Computed values

Task: estimate the r2SCAN result for Ba2In2Si3O10S (Pca21, No. 29).
Answer: formation energy per atom -2.75 eV/atom

Task: estimate the r2SCAN+rVV10 result for a dilute O impurity in Sc3HfC3 (I4132, No. 214).
Answer: solution energy of O on the C site -6.91 eV, solution energy of O on the C site at saturation 0.10 eV and volume change per O atom substituting for C -4.2 Å^3

Task: estimate the r2SCAN result for the Mn3As(010) surface (Cmcm, No. 63).
Answer: WF 3.57 eV

Q: What does r2SCAN give for ZrTi2Co3 (P4/mmm, No. 123)?
A: The largest atom-resolved magnetic moment is 1.43 μB, the saturation magnetization is 0.38 T, the absolute spin polarisation at the Fermi level is 62 % and the energy by which FM order is favored over the best competing order is 14 meV per magnetic atom.

Q: What does r2SCAN, against HSE06's band edges give for interstitial H in Ca2Sc2O5 (Cmcm)?
A: The donor CTL below the CB minimum is 0.75 eV, the EA − EV is 4.16 eV, the deepest defect transition level, from the nearer of the VBM and CBM is 0.75 eV and the defect formation energy of the +1 hydrogen interstitial at the valence band edge with respect to gaseous H2 is -2.23 eV.

Task: estimate the r2SCAN result for TiW8Si (Cmmm, No. 65).
Answer: mean atomic volume 15.5 Å3/atom

Task: estimate the r2SCAN result for Ti6Sn2B (Fm-3m, No. 225).
Answer: largest atom-resolved magnetic moment 0.50 μB, saturation magnetization 0.00 T, absolute spin polarisation at the Fermi level 0.00 % and energy by which FM order is favored over the best competing order -15 meV per magnetic atom

Q: What does r2SCAN give for VRh6Zn5 (Cmmm)?
A: The ρ is 10.37 g/cc, the energy relative to competing phases is -19 meV/atom, the atomization energy per atom is 4.23 eV/atom and the Fermi-level density of states is 0.44 per eV per atom.